Q: What does r2SCAN give for O at an interstitial site (O(i)) in gallium phosphide?
A: The d_min(O–P), q = 0 is 1.60 Å and the d_min(O–Ga), q = -2 is 2.05 Å.